{"formula": "Ba4Mg2RhCu", "sg": "P-6m2, #187", "case": "neutral Rh antisite on the Mg site (Rh_Mg) (next to 3 Rh), 32 atoms per supercell", "xc": "r2SCAN meta-GGA", "DOS near EF (about ±0.4 eV) [states/eV per atom]": 0.844}
{"formula": "CrFe2AlC", "sg": "P4/mmm, #123", "case": "Fe-site Os (Os_Fe), 1 out of 12", "xc": "DFT (PBEsol)", "DOS near EF (about ±0.4 eV) [states/eV per atom]": 0.851, "spin polarization near the Fermi level [%]": -10.77, "total spin magnetic moment of the cell [Bohr magnetons]": 15.88, "highest spin moment of any atom [Bohr magnetons]": 1.132}
{"formula": "CaIrGaAl", "sg": "R3m, #160", "case": "(11-20)-oriented surface, 17.1-Å-thick slab", "xc": "r²SCAN+SOC", "DOS near EF (about ±0.2 eV) [states/eV per atom]": 0.495}
{"formula": "IrAlF6", "sg": "R-3, #148", "xc": "PET-MAD-S 1.6 (machine-learned potential)", "remark": "without LO-TO splitting", "highest phonon wavenumber at q = 0 (without LO–TO splitting) [cm^-1]": 639}